[r²SCAN] LaAu3 in Pmmn: formation energy = -0.74 eV/atom
[r²SCAN] Sc4ZnS2 in Cmcm: bulk modulus = 88 GPa
[r²SCAN] MgRu3Si2 in P4/mmm: permittivity at 633 nm (ε1) = 3.0, permittivity at 633 nm (ε2) = 8.0
[r2SCAN+rVV10] C6H8N2O2 in P21/c: energy above hull = 370 meV/atom, cohesive energy = 4.57 eV/atom, density = 1.56 g/cm³
[r2SCAN with spin–orbit coupling] K2SrV4O12 in P4/nbm: valence spin splitting = 0.00 meV, valence spin splitting coefficient α = 0.00 eV Å, conduction spin splitting = 0.00 meV, conduction spin splitting coefficient α = 0.00 eV Å
[r²SCAN] Ca2YCu in P4mm: interband ε2 (0.5 eV) = 45, interband ε2 (0.75 eV) = 60, interband ε2 (1 eV) = 31, interband ε2 (1.25 eV) = 21, interband ε2 (1.5 eV) = 14, interband ε2 (2 eV) = 9.9
[r2SCAN+rVV10] Ti2NbSe6 in C2/m: interband ε2 (3 eV) = 6.4, interband ε2 (5 eV) = 9.1
[r²SCAN] TmNi4P2 in P42/mnm: reflectance (450 nm) = 41 %, reflectance (550 nm) = 48 %, reflectance (633 nm) = 53 %, reflectance (650 nm) = 54 %
[r2SCAN+rVV10 shifted to the HSE06 gap] C2H7BF4N4O in P21/c: onset of direct absorption at 1 per μm = 6.64 eV, theoretical onset above band gap = 0.02 eV, onset of direct absorption at 10 per μm = 6.64 eV, direct absorption at 589 nm = 0.00 per μm, efficiency of an ideal solar cell 0.5 μm thick by direct absorption = 0.0 %
[r²SCAN] FeNi3 in Pmmn: colour CIELAB (L*) = 87, colour CIELAB (a*) = -3, colour CIELAB (b*) = 2, colour CIELAB (C*) = 4
[r²SCAN] Ba(BF4)2 in C2/m: electron density of states mass = 1.0 m_e, effective density of conduction states at 300 K = 2.7e+19 per cm³, distance to the next conduction band = 0.70 eV, hole mass = 17 m_e, hole density of states mass = 17 m_e, effective density of valence states at 300 K = 1.8e+21 per cm³
[r2SCAN+U+rVV10] RbLiMn2Br6 in C2/c: field gradient Vzz (Rb) = -2.85 ×10²¹ V/m², field gradient's asymmetry (Rb) = 0.69, quadrupole coupling size (Rb) = 9.19 MHz, highest NQR line (Rb) = 4.94 MHz, field gradient Vzz (Li) = -0.043 ×10²¹ V/m², field gradient's asymmetry (Li) = 0.80
[r²SCAN] BaGaPO in P3m1: field gradient Vzz (Ba) = 8.17 ×10²¹ V/m², field gradient's asymmetry (Ba) = 0.00, quadrupole coupling size (Ba) = 46.6 MHz, highest NQR line (Ba) = 23.3 MHz, field gradient Vzz (Ga) = -3.87 ×10²¹ V/m², field gradient's asymmetry (Ga) = 0.00
[r²SCAN] ErPt2Sn in P63/mmc: field gradient Vzz (Sn) = 19.4 ×10²¹ V/m², field gradient's asymmetry (Sn) = 0.00
[r²SCAN] Mo13Mn3 in Amm2: magnetisation = 0.091 T, spin polarisation at Fermi level = 9 %
[r2SCAN shifted to the HSE06 gap] CaHf(SO4)3 in R3c: onset of direct absorption at 1 per μm = 6.73 eV, theoretical onset above band gap = 0.04 eV, onset of direct absorption at 10 per μm = 6.93 eV, direct absorption at 589 nm = 0.00 per μm, efficiency of an ideal solar cell 0.5 μm thick by direct absorption = 0.0 %
[r²SCAN] YCuZn in P-6m2: elastic constant (C11) = 132 GPa, elastic constant (C12) = 78.8 GPa, elastic constant (C13) = 60.1 GPa, elastic constant (C33) = 88.0 GPa, elastic constant (C44) = 26.2 GPa
[r²SCAN] MgGa5Al in P4/mmm: absorption of a small sphere in water (400 to 700 nm) = 4.6 μm²/μm³, absorption of a small sphere in water (700 to 1350 nm) = 1.8 μm²/μm³
[r2SCAN+rVV10] CuTe2Br in P21/c: elastic constant (C11) = 63.9 GPa, elastic constant (C12) = 22.6 GPa, elastic constant (C13) = 12.9 GPa, elastic constant (C22) = 25.7 GPa, elastic constant (C23) = 14.6 GPa, elastic constant (C33) = 30.1 GPa
[r²SCAN] Li4Cd in C2/m: width of hyperbolic range = 0.00 eV, mean interband ε2 from 800 to 2500 nm = 23
[r2SCAN shifted to the HSE06 gap] zircon-type ZrSiO4: onset of direct absorption at 1 per μm = 6.77 eV, theoretical onset above band gap = 0.32 eV, onset of direct absorption at 10 per μm = 6.87 eV, direct absorption at 589 nm = 0.00 per μm, efficiency of an ideal solar cell 0.5 μm thick by direct absorption = 0.0 %
[r2SCAN+rVV10] Ba2Pd2Ga in R-3m: interband ε2 (3 eV) = 7.0, interband ε2 (5 eV) = 3.6
[r2SCAN+rVV10] RbCd2PuCl8 in P-1: site moments (Pu) = 4.71 μB
[r²SCAN] Tl3MnCr2S6 in C2/m: nearest neighbours (Cr–S) = 2.44 Å, nearest neighbours (Mn–S) = 2.44 Å, nearest neighbours (Tl–S) = 3.15 Å